formula; space group; system; functional; remark; result
gas-phase reaction Si(SiH3)Cl3 → Si(SiH3)Cl2 + Cl; -; -; a collision-limit estimate on CCSD(T)//PBE0-D3(BJ); not checked against measurements; "upper-bound log10 k(p→∞) at 200 °C, with k in s⁻¹ -31.3; upper-bound log10 k(p→∞) at 300 °C, with k in s⁻¹ -22.8; upper-bound log10 k(p→∞) at 400 °C, with k in s⁻¹ -16.8"
bare Ru(0001) slab; -; "(1-ethyl-1,4-cyclohexadiene)(ethylbenzene)ruthenium adsorbed on a full inhibitor layer of (dimethylamino)trimethylsilane (bound by SiMe3(NMe2) → SiC5H14N* + ½ H2; 1.9 per nm²), 1.57 nm² of surface per supercell"; r2SCAN+rVV10; not checked against measurements; energy of molecular adsorption, with negative values meaning bound -0.34 eV
clean monoclinic HfO2(-111) surface; -; "surface Hf atom (bonded to 6 O, and to C of the adsorbate; 1.4 Å below the adsorbate-free surface's top heavy atom) beside intact adsorbed Ru(EtCp)2, surface coverage 0.76 nm⁻²"; PBEsol ΔSCF on r2SCAN+rVV10 geometries; "its lab check passed, but had no case like this; less sure for a transition metal in a compound"; binding energy offset of the hafnium 4f7/2 photoemission peak from the substrate's own peak 0.04 eV
Si(100)-(2×1), with one F on each dimer atom; -; etch step (*Si)2(*SiF)Si• + ClF3(g) → (*Si)2(*SiF)SiF + ClF2(g) (the dangling bond taking F from ClF3), 1.18 nm² cell; HSE06-D3(BJ)//r2SCAN+rVV10 with a ωB97M-V cluster correction; "r2SCAN+rVV10 missed its lab check on barriers; a structure isn't fully relaxed; no saddle was found; other bonds change too; semilocal DFT tends to lower or remove radicals' barriers"; maximum energy climb along the path through desorption, from any state to a later one 2.55 eV
Cl–Sn pair (neutral atoms, isolated); -; unrestricted formalism, lowest electronic state obtained; scalar-relativistic r2SCAN; -; "spin-squared expectation value ⟨S²⟩ at 0.25 Å 0.75; spin-squared expectation value ⟨S²⟩ at 0.3 Å 0.75; spin-squared expectation value ⟨S²⟩ at 0.35 Å 0.75; spin-squared expectation value ⟨S²⟩ at 0.4 Å 0.75; spin-squared expectation value ⟨S²⟩ at 0.45 Å 3.75; spin-squared expectation value ⟨S²⟩ at 0.5 Å 3.76"
product complex of the gas-phase ligand exchange SiH(N(CH3)2)3 + AlH3 → SiH2(N(CH3)2)2 + AlH2(N(CH3)2); -; S = 0; ωB97X-D3(BJ); -; "scissile Si–N bond distance 2.18 Å; Si-N MBO (bond broken on reaction) 0.41; scissile Al–H bond distance 3.58 Å; Al-H MBO (bond broken on reaction) 0.00; silicon–hydrogen distance for the bond that the reaction forms 1.49 Å; MBO(Si–H) for the bond formed during the reaction 0.99"
amorphous InGaZnO4 of low density (5.53 g/cm³); -; O atom (bonded to 2 In and 2 Zn at 2.05 to 2.15 Å), defect-free, quenched sample 5; LAK on r2SCAN geometries; "such values missed their lab check; a learned potential made the glass"; electric quadrupole coupling constant C_Q of the O-17 nucleus 1.72 MHz
nickel monoaluminide; No. 221; vacancy-assisted Ti migration, substitutional on the Ni site, paired with V_Ni; optB86b-vdW on r2SCAN geometries; not checked against measurements; binding energy of the solute–vacancy pair (positive values mean binding) 0.17 eV